DFT results

clean (111) surface of palladium, surface Pd atom (bonded to 9 Pd, and to N of the adsorbate; 0.2 Å above the adsorbate-free surface's top heavy atom) beside reacted NF3 (split into F2N (on Pd) and F (on Pd)), adsorbed at an areal density of 0.95/nm² / PBEsol ΔSCF on r²SCAN+rVV10 geometries (remark: its lab check passed, but had no case like this; other products may be lower) / binding energy of the Pd 3d5/2 photoemission line (zero at the Fermi level, calibrated using one measured line) 336.08 eV / Pd 3d5/2 core-level shift with respect to the substrate line 0.99 eV